## Pb$_{5}$Se$_{4}$Te in C2/m
LAK results
remark: doubtful: it includes the strain energy of another functional's geometry
formation enthalpy: -0.64 eV atom⁻¹

## BaSnS$_{3}$ in C2/m
r2SCAN meta-GGA results
lowest optical phonon frequency at Γ (imaginary shown as negative): 44.73 cm^-1